The (10-10) surface of Lu-Pd compound Lu3Pd4 (No. 148) was studied in r²SCAN+rVV10, where its work function equals 3.56 eV.